## IrNiSn4 (space group P4/mmm)
AM05 results
near-Fermi-level density of states (DOS, window half-width ≈ 0.2 eV): 0.337 states/eV per atom

## CuNiRhZr (space group Pmmm, orthorhombic)
r2SCAN meta-GGA results
ΔE_f: -0.51 eV per atom